First-principles data

According to RPBE//rev-vdW-DF2, the reaction HfCp(NH)Cl3* → HfCp(NH)Cl2* + Cl* on Hf/N-terminated HfN(100) (remark: this method puts whole depositions too far uphill) has a reaction energy for separately adsorbed reactants and products of 0.22 eV.

At the rev-vdW-DF2 level, scission of Al(CH₃)₂BrCl* into Al(CH₃)BrCl* and CH₃* on Al-terminated ZrAl₃ (110) in the D0₂₃ (ZrAl3-type) structure (remark: this method puts whole depositions too far uphill) shows a reaction energy for separately adsorbed reactants and products of -0.47 eV.

At the RPBE//r2SCAN+rVV10 level, the reaction SH* → S* + H* (decomposition of an adsorbed fragment; the group's H moves to a surface Ge atom that is two bonds from its site, and its S atom bonds to a surface Ge atom that is bonded to its site) at the two atoms of one dimer (Ge-SH and Ge-H) on otherwise bare Ge(001)-(2×1) (2.56 nm² surface cell) (remark: not checked against measurements) shows a net energy change on reaction, ΔE of 0.18 eV.

According to r2SCAN on r2SCAN+rVV10 geometries, the reaction Si-O + NH3 → Si-NH2 + H-O of one molecule with one Si-O bond in amorphous phase of TiSi₂O₆ (typical-bond average, N = 3) (remark: the same calculation in r2SCAN+rVV10 missed its lab check on reaction energies; a learned potential made the glass; the search is unsure in glasses with a metal; at some sites the attacked bond doesn't fully break; at some sites it includes a lasting rearrangement of the glass) has a ΔE_rxn (vs. free molecule + empty glass, negative = favourable) of 0.98 eV.